Crystal, Space group, Case, Theory, Result
famatinite-type Cu3AsSe4, -, -, DFT-r2SCAN, average DOS within approximately ±0.2 eV of the Fermi level 0.260 states/eV per atom
Zn2RuLa3, P4/mmm, "(001) biaxial strain, ε = -2.4%", AM05, average DOS within approximately ±0.2 eV of the Fermi level 1.016 states/eV per atom
Ti3AuAl2, P4/mmm, -, optPBE-vdW, average DOS within approximately ±0.2 eV of the Fermi level 0.966 states/eV per atom; modulus of rigidity (Hill average) 58.82 GPa; E_VRH 151.6 GPa; elastic constant C11 169.2 GPa; elastic constant C12 89.15 GPa; elastic constant C13 96.51 GPa
AuIrMoV, Pmmm, -, DFT (LDA), average DOS within approximately ±0.2 eV of the Fermi level 0.727 states/eV per atom; mean carrier speed at the Fermi energy 3.814 10⁵ m/s
AuPd, P-6m2, -, DFT-PBEsol, average DOS within approximately ±0.2 eV of the Fermi level 0.622 states/eV per atom; mean carrier speed at the Fermi energy 5.199 10⁵ m/s; modulus of rigidity (Hill average) 49.64 GPa; E_VRH 137.0 GPa; elastic constant C11 270.4 GPa; elastic constant C12 163.5 GPa
Mo3W4Nb2, P-3m1, -, DFT-HSE06, average DOS within approximately ±0.2 eV of the Fermi level 0.342 states/eV per atom
MnP-type nickel germanide, -, uniaxial [001] strain of +1%, DFT-HSE06, average DOS within approximately ±0.2 eV of the Fermi level 0.205 states/eV per atom; E_strained − E_unstrained 0.368 meV/atom; stress along the uniaxial loading direction (positive for tension) 1.341 GPa
K2NbRuO6, Fm-3m, -, DFT-PBEsol, average DOS within approximately ±0.2 eV of the Fermi level 0.517 states/eV per atom; modulus of rigidity (Hill average) 117.7 GPa; E_VRH 293.4 GPa; elastic constant C11 415.6 GPa; elastic constant C12 80.83 GPa; elastic constant C44 92.74 GPa
GaAl2PtSr2, P-6m2, -, BLYP, average DOS within approximately ±0.2 eV of the Fermi level 0.690 states/eV per atom
RuCaBa2S6, I4/m, -, PBEsol+SOC, average DOS within approximately ±0.2 eV of the Fermi level 0.441 states/eV per atom
Nb2W2CN3, Pm, -, r2SCAN+D3(BJ)-ATM, average DOS within approximately ±0.2 eV of the Fermi level 0.247 states/eV per atom
cubic antiperovskite AuCa3N, -, uniaxial [001] strain of -2.4%, optB88-vdW, average DOS within approximately ±0.2 eV of the Fermi level 0.507 states/eV per atom; E_strained − E_unstrained 4.887 meV/atom; stress along the uniaxial loading direction (positive for tension) -2.943 GPa
SnAu2Cd, Fm-3m, -, DFT-PBEsol, average DOS within approximately ±0.2 eV of the Fermi level 0.388 states/eV per atom; mean carrier speed at the Fermi energy 11.04 10⁵ m/s; elastic constant C11 91.46 GPa; elastic constant C12 96.26 GPa; elastic constant C44 -1.46 GPa; intraband plasma frequency ωp (isotropic average) 8.111 eV
BiLi2Rb, R3m, at the lattice parameters of RbLi2Sb, DFT-PBEsol, average DOS within approximately ±0.2 eV of the Fermi level 0.054 states/eV per atom
Al3Cu2Y, P6/mmm, under +4.5% shear between [0001] and [11-20], AM05, average DOS within approximately ±0.2 eV of the Fermi level 0.264 states/eV per atom; E_strained − E_unstrained 8.895 meV/atom; stress in shear 3.887 GPa
AlRuW2, I4/mmm, -, DFT-r2SCAN, average DOS within approximately ±0.2 eV of the Fermi level 0.721 states/eV per atom; mean carrier speed at the Fermi energy 4.464 10⁵ m/s; intraband plasma frequency ωp (isotropic average) 5.691 eV; Drude plasma frequency for light polarized in the basal plane 6.064 eV; free-carrier plasma energy in the c direction 4.861 eV; ⟨ρλ⟩ (orientational average) 8.904 10⁻¹⁶ Ω m²